Computed values

ordered Sn₀.₅Si₀.₅O₂ (C222₁, orthorhombic)
functional: MACE-MPA-0 (machine-learned potential)
lowest zone-centre optic mode frequency (negative when imaginary): 52.48 cm-1

Li4Mg (C2/m)
functional: MEAM (force field)
lowest zone-centre optic mode frequency (negative when imaginary): 181.6 cm-1

MgCdZn2O4 (P3m1)
functional: DFT-LDA
lowest zone-centre optic mode frequency (negative when imaginary): 46.94 cm-1

LiGaSSe (Pmn2₁, orthorhombic)
functional: DFT (PBEsol)
lowest zone-centre optic mode frequency (negative when imaginary): 23.77 cm-1

Al5P4As (R3m)
functional: SevenNet-l3i5 (machine-learned potential)
lowest zone-centre optic mode frequency (negative when imaginary): 61.38 cm-1

InCu₃O₂ (R3̄m, rhombohedral)
functional: MACE-MPA-0 (machine-learned potential)
lowest zone-centre optic mode frequency (negative when imaginary): 37.49 cm-1

In4AlAs5 (R3m)
functional: DFT (PBE)
lowest zone-centre optic mode frequency (negative when imaginary): 31.88 cm-1

KGaF4 (I-4m2)
functional: PET-MAD-S 1.6 (machine-learned potential)
lowest zone-centre optic mode frequency (negative when imaginary): -36.02 cm-1

CoNi₂Cu₃ (Pmmm, orthorhombic)
functional: MACE-MPA-0 (machine-learned potential)
lowest zone-centre optic mode frequency (negative when imaginary): 94.28 cm-1

ordered FeS₀.₅Se₀.₅ (P2₁/m, monoclinic)
functional: rVV10
remark: doubtful
lowest zone-centre optic mode frequency (negative when imaginary): 102.4 cm-1

NiSnAs₂ (R3m, rhombohedral)
functional: PET-OMat-S (machine-learned potential)
lowest zone-centre optic mode frequency (negative when imaginary): 41.46 cm-1

carbon (Fmmm, orthorhombic), 2D slab, number of layers: 2
functional: rVV10
lowest zone-centre optic mode frequency (negative when imaginary): -29.13 cm-1

Ti₂PBr (P6̄m2, hexagonal)
functional: DFT (PBE)
lowest zone-centre optic mode frequency (negative when imaginary): 145.6 cm-1

InGaAsBi (R3m, rhombohedral)
functional: DFT (PBEsol)
lowest zone-centre optic mode frequency (negative when imaginary): 32.85 cm-1

TiNbC (P3m1, trigonal)
functional: DFT (PBE)
lowest zone-centre optic mode frequency (negative when imaginary): 178.2 cm-1

VWSi4 (C2/m)
functional: MACE-MPA-0 (machine-learned potential)
lowest zone-centre optic mode frequency (negative when imaginary): 163.9 cm-1

HfZrCN (P4/mmm, tetragonal)
functional: DFT (PBE)
lowest zone-centre optic mode frequency (negative when imaginary): 181.4 cm-1

In₅P₃AsSb (R3m, rhombohedral)
functional: PET-MAD-S 1.6 (machine-learned potential)
lowest zone-centre optic mode frequency (negative when imaginary): 30.73 cm-1

SnSi₂CGe₂ (Imm2, orthorhombic)
functional: PET-MAD-S 1.6 (machine-learned potential)
lowest zone-centre optic mode frequency (negative when imaginary): 86.02 cm-1

W₂CoNi (Pmmm, orthorhombic)
functional: MACE-MPA-0 (machine-learned potential)
lowest zone-centre optic mode frequency (negative when imaginary): 60.20 cm-1

HfCoSi (F4̄3m, cubic)
functional: DFT (PBE)
lowest zone-centre optic mode frequency (negative when imaginary): 196.2 cm-1

CoNi₂ (P3̄m1, trigonal)
functional: MEAM (force field)
lowest zone-centre optic mode frequency (negative when imaginary): 141.5 cm-1

PtCuSn₂ (P3̄m1, trigonal)
functional: DFT-LDA
lowest zone-centre optic mode frequency (negative when imaginary): 99.48 cm-1

ThGaSi (I4̄m2, tetragonal)
functional: DFT (PBEsol)
lowest zone-centre optic mode frequency (negative when imaginary): 87.25 cm-1